Calculated properties

one W adatom on free-standing monolayer 1H-MoS2 with one Mo replaced by Nb, at the transition state for passing through by r2SCAN+rVV10 (remark: the path crosses beside the opening) -> W magnetic moment (Hirshfeld) 0.06 Bohr magnetons